Crystal  Symmetry  Theory  Magnetization M [μB/atom]
Co(SO4)F  P-1  r²SCAN+U+rVV10  0.0